First-principles data

Within RPBE//r2SCAN+rVV10, the reaction MoO2Cl2 → MoO2Cl* + Cl* on H-terminated Ru(0001) with one H atom in every fcc hollow (simulation cell cross-section 1.01 nm²) (remark: not checked against measurements) is found to have a reaction energy with the products still adsorbed and the surface annealed, referenced to the separated reactants of 1.21 eV.
Within RPBE//rev-vdW-DF2, CH3C(CH)N(ads) on Mo(110) (remark: the same calculation in rev-vdW-DF2 missed its lab check) is found to have a formation energy taking CH4(g), NH3(g) and H2(g) as reference states of 2.42 eV.
An O atom (bonded to 2 In and 1 Zn; 2.78 Å from the defect) at interstitial H (charge -1; as H on metal; nearest metals Ga at 1.6 Å, Ga at 2.1 Å, Zn at 3.3 Å, In at 3.3 Å and Ga at 3.3 Å) in amorphous InGaZnO4 was studied in r²SCAN (remark: not checked against measurements; a learned potential made the glass; usually not the lowest form at this charge; without the cell's charged background, about 0.2 eV higher per unit of positive charge; with the core hole its sign may differ), where its initial-state contribution to the O 1s binding energy shift from the average over O atoms in the defect-free film equals -0.53 eV and its change in the atom's initial-state O 1s binding energy on introducing the defect equals -0.02 eV.
Oxygen-site arsenic in m-HfO2 (on O bonded to 3 Hf at 2.08 Å on average, magnetization 1 μB per cell at charge +2 and 0 μB per cell at charge +1, not the lowest-energy form at charge +1) was studied in r²SCAN (remark: it has rearranged away from the named sites; one charge is never the lowest (negative U)), where its mass-weighted lattice relaxation ΔQ between the +2 and +1 charge states equals 2.21 amu^½ Å and its maximum atomic displacement between charge states +2 and +1 equals 0.16 Å.
The band of the O-H stretch of OH bonded to Si (3 modes per cell) at the reacting site before the step O-H* + HfCl4 → O-HfCl3* + HCl on α-cristobalite SiO2(101) slab bearing 4.9 single silanols (≡Si-OH) per square nanometer of surface (supercell cross-section 1.6 nm²) was studied in GGA-PBEsol (remark: not checked against measurements), where its infrared band strength per cell for out-of-plane polarisation equals 4.5 km/mol.
Within DD-r2SCAN, the carbon interstitial in beta-Si3N4 (energetically preferred configuration in each charge state) (remark: not checked against measurements) is found to have a V_rel (q = -2, E_F = VBM) of 7.6 Å^3, an Ω_rel for q = -2 with E_F at the conduction-band minimum of 3.1 Å^3, a dΔE_f/dε for (001) in-plane biaxial strain (positive in tension), q = -2, ε_F = 0 at the VBM of -95 meV/%, a dE_f/dε for uniaxial stress ∥ [100] (ε > 0 in tension, q = -2, E_F = E_VBM, min. over orientations) of -183 meV/% and an upper limit over orientations of the formation energy vs. tensile strain slope, uniaxial stress along [100], charge -2, Fermi energy at the valence band edge of 89 meV/%.
(tert-butyl)(dimethylamino)dimethylsilane adsorbed on Cu(111) (clean surface) (0.88 nm² periodic slab, gas held at 10 Pa) was studied in transition-state theory on optB88-vdW//r2SCAN+rVV10 (remark: not checked against measurements), where its log10 θ_eq of the intact molecule at 250 °C, neglecting reactions equals -5.2.
the step Co(CH2CHCH2)* + H* ⟶ CH3CHCH2* + Co* on the mixed Co/Si-terminated CoSi(100) slab was studied in rev-vdW-DF2 (remark: this method missed its lab check; the saddle is only one stage's, and another may be higher; DFT didn't follow the whole path; the saddle is mainly another motion than the bond's breaking), where its activation barrier with respect to the separately adsorbed reactants equals 0.92 eV.
The reaction H2Se(g) → SeH* + H* (dissociative adsorption) at two neighbouring rebonded atoms at a step's foot (bare Si and bare Si) on otherwise H-covered Si(001)-(2×1) with SB steps (rebonded) (periodic surface cell, 4.73 nm²) was studied in RPBE//r2SCAN+rVV10 (remark: r2SCAN+rVV10 missed its lab check on barriers), where its activation barrier from the adsorbed state equals -0.08 eV, its apparent activation energy (TS relative to the separated reactants) equals -0.01 eV, its reverse barrier equals 2.53 eV and its energetic span δE, max(E_j − E_i) with state j after state i equals 0.07 eV.